Computed values

| Compound | Case | Functional | Remark | Result |
|---|---|---|---|---|
| polar o-HfO₂ (100) (bulk Pmn2_1, free-standing slab, 8 cation layers) | indexing cell: 3.4 × 5.1 × 3.8 Å, adsorbates: none | r2SCAN+rVV10 | not checked against measurements | spacing between cation layers 1 and 2 (counted from the surface, mean of both faces) 1.338 Å; spacing between cation layers 2 and 3 (counted from the surface, mean of both faces) 1.938 Å; spacing between cation layers 3 and 4 (counted from the surface, mean of both faces) 1.567 Å; spacing between cation layers 4 and 5 (counted from the surface, mean of both faces) 1.816 Å |
| freestanding ZrO₂ membrane with (011) faces and 8 cation layers, derived from the polar oIII polymorph (Pca2_1) | c-axis polarization, 5 H₂O added to each side of the slab, in-plane cell area 38 Å² | r2SCAN+rVV10 | not checked against measurements | spacing between cation layers 1 and 2 (counted from the polarization's positive face) 1.638 Å; spacing between cation layers 2 and 3 (counted from the polarization's positive face) 1.860 Å; spacing between cation layers 3 and 4 (counted from the polarization's positive face) 1.795 Å; spacing between cation layers 4 and 5 (counted from the polarization's positive face) 1.821 Å; spacing between cation layers 5 and 6 (counted from the polarization's positive face) 1.802 Å; spacing between cation layers 6 and 7 (counted from the polarization's positive face) 1.779 Å |
| isolated slab with 8 metal-atom layers built from bulk P42/nmc Hf₀.₅Zr₀.₅O₂ in the (112) orientation | clean film at a biaxial strain of -1.5%, Hf planes alternating with Zr planes, indexed to a 3.6 × 3.6 × 5.2 Å bulk cell | r2SCAN+rVV10 | not checked against measurements | spacing between cation layers 1 and 2 (counted from the face with the higher vacuum level) 1.565 Å; spacing between cation layers 2 and 3 (counted from the face with the higher vacuum level) 1.968 Å; spacing between cation layers 3 and 4 (counted from the face with the higher vacuum level) 1.851 Å; spacing between cation layers 4 and 5 (counted from the face with the higher vacuum level) 1.812 Å; spacing between cation layers 5 and 6 (counted from the face with the higher vacuum level) 1.867 Å; spacing between cation layers 6 and 7 (counted from the face with the higher vacuum level) 1.955 Å |